Computed values

| crystal | case | method | remark | quadrupole coupling C_Q of ¹⁷O [MHz] |
|---|---|---|---|---|
| low-density a-InGaZnO4 (ρ = 5.53 g/cm³) | O atom (bonded to 2 In and 1 Ga; to 2 In, 1 Ga and 1 Zn without the defect; 2.91 Å from the defect) at an O vacancy holding one H (charge -1; as H on metal; the missing O was bonded to 1 Ga and 2 Zn; nearest metals Ga at 1.8 Å, Zn at 2.1 Å, Zn at 2.6 Å, In at 2.9 Å and Ga at 3.1 Å) | LAK on r²SCAN geometries | such values missed their lab check; a learned potential made the glass; the structure isn't a minimum in HSE06; it may ionize in a larger cell; metals trap two of the electrons, and in HSE06 such forms are almost never as stable as charge +1; includes a lasting rearrangement of the glass | 4.87 |